Computed values

Task: estimate the PET-OMat-S (machine-learned potential) result for Ti₆Cu₄In₅Pb (Amm2) (remark: doubtful: the cell and its end members may not have kept one structure).
Answer: energy of mixing from Ti3Cu2In3 and Ti3Cu2Pb3 in the P-62m structure 1.238 meV/atom